r2SCAN with HSE06 band edges gives the point defect Sc<sub>In</sub> in ordered In<sub>0.25</sub>Al<sub>0.75</sub>P in P-43m, #215 (an ordered alloy, in the growth that favours it most, with chemical potentials relative to the elements of -2.64 eV for Sc and 0 eV for In) (remark: the defect may not keep this charge in a larger cell; not checked against measurements) a formation energy E<sub>f</sub> of the defect with charge -2 for a Fermi level at the top of the valence band of 7.31 eV.
r2SCAN with HSE06 band edges gives the point defect Re<sub>Li</sub> in ferroelectric lithium metaniobate in R3c, #161 (in the growth that favours it most, with chemical potentials relative to the elements of 0 eV for Re and -2.56 eV for Li) (remark: not checked against measurements) a formation energy E<sub>f</sub> of the defect with charge +4 for a Fermi level at the top of the valence band of -11.43 eV, a formation energy E<sub>f</sub> of the defect with charge +3 for a Fermi level at the top of the valence band of -8.89 eV, a formation energy E<sub>f</sub> of the defect with charge +2 for a Fermi level at the top of the valence band of -5.40 eV, a formation energy E<sub>f</sub> of the defect with charge +1 for a Fermi level at the top of the valence band of -1.61 eV, a formation energy E<sub>f</sub> of the defect with charge 0 for a Fermi level at the top of the valence band of 2.03 eV and a formation energy (E<sub>F</sub> = E<sub>g</sub>/2) of -1.37 eV.
r2SCAN with HSE06 band edges predicts that the point defect Pt<sub>Ta</sub> in B-ditantalum pentoxide (in the growth that favours it most, with chemical potentials relative to the elements of 0 eV for Pt and -8.07 eV for Ta) (remark: not checked against measurements) has a formation energy E<sub>f</sub> of the defect with charge -4 for a Fermi level at the top of the valence band of 15.59 eV.
r2SCAN with HSE06 band edges predicts that the point defect Cr<sub>i</sub> in ordered AlSb<sub>0.125</sub>As<sub>0.875</sub> in F-43m, #216 (an ordered alloy, in the growth that favours it most, with chemical potentials relative to the elements of -0.11 eV for Cr) (remark: a lower state may be missing; not checked against measurements) has a formation energy E<sub>f</sub> of the defect with charge +2 for a Fermi level at the top of the valence band of 0.72 eV, a formation energy E<sub>f</sub> of the defect with charge +1 for a Fermi level at the top of the valence band of 0.79 eV and a formation energy (E<sub>F</sub> = E<sub>g</sub>/2) of 1.62 eV.
r2SCAN with HSE06 band edges gives the point defect Pt<sub>Ga</sub> in ordered Ga<sub>0.875</sub>Al<sub>0.125</sub>As in F-43m, #216 (an ordered alloy, on the 4a site with 4 As neighbours at a mean 2.46 Å, in the growth that favours it most, with chemical potentials relative to the elements of -1.24 eV for Pt and -0.64 eV for Ga) (remark: the defect may not keep this charge in a larger cell; not checked against measurements) a formation energy E<sub>f</sub> of the defect with charge -3 for a Fermi level at the top of the valence band of 6.39 eV.
r2SCAN+rVV10 with HSE06 band edges predicts that the point defect Ar<sub>i</sub> in ordered Mg<sub>0.5</sub>Zn<sub>0.5</sub>Se in P-4m2, #115 (an ordered alloy, in the growth that favours it most, with chemical potentials relative to the elements of 0 eV for Ar) (remark: a lower state may be missing; not checked against measurements) has a formation energy E<sub>f</sub> of the defect with charge +2 for a Fermi level at the top of the valence band of 1.62 eV, a formation energy E<sub>f</sub> of the defect with charge +1 for a Fermi level at the top of the valence band of 2.39 eV, a formation energy E<sub>f</sub> of the defect with charge 0 for a Fermi level at the top of the valence band of 2.95 eV, a formation energy E<sub>f</sub> of the defect with charge -1 for a Fermi level at the top of the valence band of 6.37 eV and a formation energy (E<sub>F</sub> = E<sub>g</sub>/2) of 2.95 eV.
HSE06 gives interstitial Cr in HfZrO4 in P-1 (an ordered alloy, with the pure elements as reservoirs) (remark: a lower state may be missing; a hybrid suits this metal reservoir poorly; not checked against measurements) a formation energy E<sub>f</sub> of the defect with charge 0 for a Fermi level at the top of the valence band of 3.94 eV and a formation energy E<sub>f</sub> of the defect with charge -1 for a Fermi level at the top of the valence band of 9.06 eV.
r2SCAN+rVV10 with HSE06 band edges gives the point defect Mo<sub>Bi</sub> in BiSbTe<sub>3</sub> in P2/m, #10 (an ordered alloy, in the growth that favours it most, with chemical potentials relative to the elements of -0.48 eV for Mo and -0.34 eV for Bi) (remark: an unsure finite-size correction; not checked against measurements) a formation energy E<sub>f</sub> of the defect with charge 0 for a Fermi level at the top of the valence band of 0.92 eV and a formation energy (E<sub>F</sub> = E<sub>g</sub>/2) of 0.92 eV.
HSE06 gives the point defect B<sub>i</sub> in ordered In<sub>0.5</sub>Al<sub>0.5</sub>P in P-4m2, #115 (with the pure elements as reservoirs) (remark: a lower state may be missing; not checked against measurements) a formation energy E<sub>f</sub> of the defect with charge -2 for a Fermi level at the top of the valence band of 7.96 eV.
r2SCAN with HSE06 band edges + a polaron self-interaction correction predicts that the point defect Gd<sub>Ga</sub> in ordered Ga<sub>0.125</sub>Al<sub>0.875</sub>N in Cm, #8 (an ordered alloy, in the growth that favours it most, with chemical potentials relative to the elements of -2.37 eV for Gd and -0.03 eV for Ga) (remark: not converged with the cell's size; the guest's 4f shell is frozen; not checked against measurements) has a formation energy E<sub>f</sub> of the defect with charge +1 for a Fermi level at the top of the valence band of 1.88 eV.